DFT results

HSE06 predicts that the N-for-O substitution in amorphous In-Ga oxide with 1 In to every 5 Ga (remark: a learned potential made the glass; not checked against measurements, and a related check on crystals missed; a single hole may be bound too weakly) has a σ(U) over sites of 0.54 eV.